Simulation summary

Si diffusion in bulk Mo / GGA-PBEsol (remark: the same calculation in r2SCAN missed its lab check) / E_m of the substitutional Si–Mo vacancy pair 1.24 eV